Simulation summary

Within DFT (LDA), a neutral Ge-on-Pt antisite (5-fold site) in tetragonal Ba2Pt3CuGe4 in P-4m2 (30-atom cell, from the pure elements) (remark: doubtful: it includes the strain energy of another functional's geometry) is found to have an E_form of 0.5 eV. orthorhombic Fe5CoPt4 in Pmmm was studied in DFT (r2SCAN) (remark: without LO-TO splitting), where its highest-frequency Γ mode without LO–TO splitting equals 248 cm^-1. Within r²SCAN+D3(BJ), Bi4Sb2SeTe8 in Cm is found to have a conduction-band effective mass of 0.13 m0. Within hybrid DFT (HSE06), the neutral F interstitial in triclinic Pb6SSe2Te3 in P1 (24-atom cell, from the pure elements) (remark: doubtful: it includes the strain energy of another functional's geometry) is found to have an E_form of -1.7 eV. The (10-10) surface of Cs2SrMnBr6 in P-3m1 (6.7 Å film) was studied in hybrid DFT (HSE06), where its mean NN distance equals 2.948 Å, its height difference between the highest and lowest nuclei in the film equals 4.385 Å and its minimum interatomic distance equals 2.702 Å. Within DFT (PBEsol), monoclinic W4B3 in C2/m (remark: without LO-TO splitting) is found to have a highest-frequency Γ mode without LO–TO splitting of 773 cm^-1. Br substituting for S (4-fold site) in V3S4 in P63/m (1 in 16) was studied in r²SCAN+D3(BJ)-ATM, where its density of states N(E) averaged over approximately EF ± 0.4 eV equals 0.453 states/eV per atom. orthorhombic CsK5S6 in Amm2 was studied in PET-OMAD-S (machine-learned potential), where its shear sound speed (polycrystalline) equals 2.056 km/s and its elastic Debye temperature θD equals 217.0 K. A neutral vacancy on the Se sublattice in tetragonal Zn2SnSe4 in P-42m (28-atom cell, from the pure elements) was studied in hybrid DFT (HSE06) (remark: doubtful: it includes the strain energy of another functional's geometry), where its E_form equals 1.7 eV. A neutral vacancy on the Ni sublattice in tetragonal PtNiAl2 in I-4m2 (36-atom cell) was studied in DFT (LDA), where its density of states N(E) averaged over approximately EF ± 0.4 eV equals 0.270 states/eV per atom. Hf on the La site in rhombohedral LiLa2FeO6 in R-3 (1 in 8) was studied in PBEsol+SOC (remark: not the ground state), where its total magnetization of the cell equals 10.98 Bohr magnetons, its highest spin moment of any atom equals 2.186 Bohr magnetons and its magnitude of the largest atomic orbital magnetic moment equals 0.012 Bohr magnetons. orthorhombic YGa4 in Imma was studied in PET-OMat-S (machine-learned potential), where its heat of formation equals -0.4 eV atom⁻¹.